DFT results

1. Cd4GeS6 (space group Cc, no. 9): r2SCAN + SOC bandgap (r2SCAN, SOC included) 1.86 eV [measured: band gap 2.49 eV (single crystal, direct, photocurrent quantum yield spectra)]
2. ZnH2Se2O8 (space group P21/c): r2SCAN + SOC bandgap (r2SCAN, SOC included) 3.79 eV
3. LiYBr4 (space group P2/m, no. 10): r2SCAN + SOC bandgap (r2SCAN, SOC included) 3.31 eV
4. MgPdF6 (space group P-31c, no. 163): r2SCAN + SOC bandgap (r2SCAN, SOC included) 2.32 eV
5. BaY2O4 (space group Fd-3m, no. 227): r2SCAN + SOC bandgap (r2SCAN, SOC included) 3.89 eV
6. Sr2YAgSe4 (space group P2/m, no. 10): r2SCAN + SOC bandgap (r2SCAN, SOC included) 1.03 eV
7. CeAg2S3 (space group Cmmm, no. 65): r2SCAN + SOC bandgap (r2SCAN, SOC included) 0.00 eV
8. CsPbGaF6 (space group P312, no. 149): r2SCAN + SOC bandgap (r2SCAN, SOC included) 4.59 eV
9. LaBi2O4I (space group P4/mmm, no. 123): r2SCAN + SOC bandgap (r2SCAN, SOC included) 1.20 eV
10. ZnIn2SnO6 (space group R3, no. 146): r2SCAN + SOC bandgap (r2SCAN, SOC included) 1.89 eV
11. C12H20N6O8S2Zn (space group C2/m, no. 12): r2SCAN + SOC bandgap (r2SCAN, SOC included) 2.27 eV
12. NaHgBr3 (space group P-1): r2SCAN + SOC bandgap (r2SCAN, SOC included) 2.47 eV
13. ThPaN3 (space group Pnma): r2SCAN + SOC bandgap (r2SCAN, SOC included) 1.97 eV
14. K2ThBr4Cl2 (space group C2/m, no. 12): r2SCAN + SOC bandgap (r2SCAN, SOC included) 4.48 eV
15. Cs3Au2F (space group Cmcm): r2SCAN + SOC bandgap (r2SCAN, SOC included) 2.45 eV
16. Rb2CaSnO4 (space group I-4): r2SCAN + SOC bandgap (r2SCAN, SOC included) 3.30 eV
17. Rb2AsOF5 (space group I4mm, no. 107): r2SCAN + SOC bandgap (r2SCAN, SOC included) 4.23 eV
18. C10H20F2N2O2Si2 (space group P21/c): r2SCAN + SOC bandgap (r2SCAN, SOC included) 5.16 eV
19. AuScS2 (space group P2/c, no. 13): r2SCAN + SOC bandgap (r2SCAN, SOC included) 1.07 eV
20. La(SO4)Cl (space group P21/c): r2SCAN + SOC bandgap (r2SCAN, SOC included) 4.79 eV
21. BaCuScSeS2 (space group Cmcm, no. 63): r2SCAN + SOC bandgap (r2SCAN, SOC included) 0.96 eV
22. Tl2ThSe3 (space group C2/m): r2SCAN + SOC bandgap (r2SCAN, SOC included) 1.88 eV
23. BHSe (space group C2/m, no. 12): r2SCAN + SOC bandgap (r2SCAN, SOC included) 2.57 eV
24. C15H19NO4S (space group P21, no. 4): r2SCAN + SOC bandgap (r2SCAN, SOC included) 4.11 eV
25. YZrSbO6 (space group P-31c, no. 163): r2SCAN + SOC bandgap (r2SCAN, SOC included) 4.33 eV
26. Rb2AgAsS4 (space group P-1, no. 2): r2SCAN + SOC bandgap (r2SCAN, SOC included) 1.90 eV
27. C12H8N2O5 (space group C2/c, no. 15): r2SCAN + SOC bandgap (r2SCAN, SOC included) 2.20 eV
28. Cs2Rb2OI2 (space group I4/mmm, no. 139): r2SCAN + SOC bandgap (r2SCAN, SOC included) 1.67 eV
29. CuScTe2 (space group P3m1): r2SCAN + SOC bandgap (r2SCAN, SOC included) 0.16 eV
30. Tl2TeAt4 (space group I4/mmm, no. 139): r2SCAN + SOC bandgap (r2SCAN, SOC included) 0.73 eV
31. Rb3YF6 (space group Fm-3m, no. 225): r2SCAN + SOC bandgap (r2SCAN, SOC included) 6.61 eV
32. InAlW2O8 (space group P-3m1): r2SCAN + SOC bandgap (r2SCAN, SOC included) 4.08 eV